{"compound": "triclinic Ag4CdFe2SnO8", "space_group": "No. 1", "method": "HSE06 hybrid DFT", "theoretical bandgap [eV]": 2.1}